r²SCAN predicts that Ag1 Ba1 (Cmcm) has an unscreened free-carrier plasma energy ħω_p of 3.71 eV, an unscreened plasma energy (minimum over polarisation directions) of 2.96 eV, a lowest plasmon energy ħω_pl of 7.38 eV, a Q_LSP (−ε′/ε″) at 633 nm of 0.56, a solar absorptivity of the opaque material of 43 % and a visible transmittance T_vis at a film thickness of 10 nm of 48 %.
r²SCAN+rVV10 gives Sb1 Sn5 Te4 (I4/mmm) (remark: metallic, and in good metals electrons carry most of the heat) a κ_e at 300 K (Wiedemann–Franz, PBEsol) of 12 W m-1 K-1, a B/G of 1.84, a speed of longitudinal sound waves of 3.54 km s⁻¹, a transverse acoustic velocity of 1.99 km s⁻¹, a Debye-averaged speed of sound of 2.21 km s⁻¹, a Debye characteristic temperature of 210 K and a minimum lattice thermal conductivity of 0.42 W m-1 K-1.
r²SCAN gives Co1 Pt8 V2 (C2/m) a V/N of 15 Å³/atom.
r²SCAN predicts that Cu2 Ga1 Gd1 O7 Sr2 (Ima2) has an average spin moment per Gd atom including induced moments of 6.98 μ_B and an average spin moment per Cu atom including induced moments of 0.63 μ_B.